We ran r²SCAN with semicore states on an O atom (bonded to 2 In and 1 Ga at 1.87 to 2.15 Å) in a-In–Ga–Zn–O with cation ratio In:Ga:Zn = 2:1:3 (pristine, quenched model 1) (remark: such values missed their lab check; a learned potential made the glass) and found that its ¹⁷O C_Q is 4.19 MHz.
We ran ωB97M-V//PBE0-D3(BJ) on the gas-phase reaction CH3CHNH → CH2CHNH + H (remark: not checked against measurements) and found that its reaction enthalpy Δ_rH at T = 298 K is 382.8 kJ mol⁻¹.
We ran PBEsol on boron diffusing interstitially in hexagonal close-packed Ru (path: the lowest for long-range travel along one line) (remark: a rival form or path lies close; this method missed its lab check) and found that its migration energy E_m at ΔV/V_0 = -1.5% (hydrostatic) is 1.903 eV, its migration energy E_m at ΔV/V_0 = +1.5% (hydrostatic) is 1.776 eV, its E_m at -2% biaxial (001) in-plane strain is 2.517 eV, its E_m at +2% biaxial (001) in-plane strain is 1.269 eV, its E_m under [100] uniaxial stress at -1% strain is 1.939 eV and its E_m under [100] uniaxial stress at +1% strain is 1.714 eV.
We ran scalar-relativistic ωB97M-V on a homonuclear pair of neutral scandium atoms in isolation (spin treatment: unrestricted, state: lowest found) (remark: unlike r2SCAN's) and found that its net unpaired electron count at an internuclear distance of 0.9 Å is 2, its net unpaired electron count at an internuclear distance of 1.3 Å is 2, its net unpaired electron count at an internuclear distance of 1.4 Å is 0.00, its net unpaired electron count at an internuclear distance of 1.5 Å is 0.00, its net unpaired electron count at an internuclear distance of 1.6 Å is 0.00 and its net unpaired electron count at an internuclear distance of 2 Å is 0.00.
When an 8-layer stack of BN in Ab Bc Ca Ab Bc Ca Ab Bc stacking (atomic planes listed from the bottom, A/B/C for anions and a/b/c for cations) is calculated with r²SCAN+rVV10 (remark: not checked against measurements), the interlayer binding energy E_b per interface is 21.90 meV/Å².
When interstitial hydrogen (H_i) in 3C-SiC (space group F-43m) (3C polytype, charge 0, spin 1/2, about Cs symmetry, nucleus: C with 4 Si at 1.88 to 1.89 Å, 3.56 Å from the atom with the most spin, mean of 3 alike) is calculated with HSE06 (remark: this charge is never the stable one; the cell is far too small for this state), the principal ¹³C hyperfine coupling constant of smallest magnitude is 22.8 MHz, the A(¹³C) principal value (second largest in magnitude) is 22.8 MHz, the largest-magnitude principal value of the ¹³C hyperfine tensor is 23.1 MHz and the core spin-polarisation contribution to the ¹³C Fermi contact term is 0.72 MHz.
When the reactant complex of the gas-phase ligand exchange Cu(P(CH3)3)(acac) + AlH3 → CuH(P(CH3)3) + AlH2(acac) (singlet; acac: acetylacetonate) is calculated with PBE0-D3(BJ)//ωB97X-D3(BJ) (remark: not checked against measurements), the ΔH_298 with respect to the isolated reactants is -149.7 kJ mol⁻¹.
We ran r2SCAN on interstitial sulfur (S_i) in alpha-Al2O3 (at the energy minimum of the migration path) (remark: a rival form or path lies close; not checked against measurements) and found that its lowest principal value of the force dipole tensor at defect charge q = -2, Fermi level at the top of the valence band (positive when it dilates the crystal) is 22.4 eV, its P_2 (principal elastic dipole components ordered P_1 ≤ P_2 ≤ P_3, positive = expansive), q = -2, E_F = E_VBM is 44.4 eV and its highest principal component of the elastic dipole tensor, P_max (charge state -2, Fermi level at the valence band maximum, positive for expansion of the host) is 56.8 eV.
When the band of the O-H stretch of OH bonded to Si (one mode per cell) at the reacting site after the step O-H* + SiMe3Cl → O-SiMe2Cl* + CH4 on α-cristobalite SiO2(101) slab bearing 4.9 single silanols (≡Si-OH) per square nanometer of surface (cell area 1.6 nm²) is calculated with rev-vdW-DF2 (remark: such values missed their lab check in r2SCAN+rVV10; the product may have lower forms), the wave number (harmonic) is 3642 cm-1.
When gaseous RhHF2 (name: difluorohydridorhodium) is calculated with ωB97X-D3(BJ), the Rh–H distance is 1.519 Å, the shortest distance from the central rhodium atom to a ligand fluorine atom is 1.841 Å, the longest Rh–F distance from the central atom to a ligand is 1.851 Å, the angle F-Rh-F is 172 °, the minimum F-Rh-H angle is 87 ° and the maximum F–Rh–H valence angle is 102 °.
When the B2_ad → 2 B_ad step on the Si-terminated IrSi(011) slab (bulk cell with b < a < c) is calculated with harmonic transition-state theory on optB88-vdW//rev-vdW-DF2 (remark: the same calculation in rev-vdW-DF2 missed its lab check on barriers), the log₁₀ of the forward rate constant k_f (s⁻¹) at 200 °C is -0.3, the log₁₀ of the forward rate constant k_f (s⁻¹) at 300 °C is 2.0, the log₁₀ of the forward rate constant k_f (s⁻¹) at 400 °C is 3.7 and the log10 of the backward rate constant in site⁻¹ s⁻¹ at 300 °C and unit coverages is 9.3.
We ran ωB97X-D3(BJ) on an intermediate in the gas-phase ligand-exchange reaction CoCl2 + Al(CH3)3 → Co(CH3)Cl + Al(CH3)2Cl (quartet, with both the old and the new bonds) and found that its ΔS with respect to the free reactants at 298 K and 1 bar is -166.3 J/(mol K), its additional inter-reactant Co–Al bond distance is 2.43 Å, its Mayer bond index of the additional Co–Al bond joining the two reactants is 0.23, its additional inter-reactant Co–C bond distance is 2.29 Å, its Mayer bond index of the additional Co–C bond joining the two reactants is 0.39 and its Σq_Hirshfeld (atoms of reactant 1) is -0.11 e.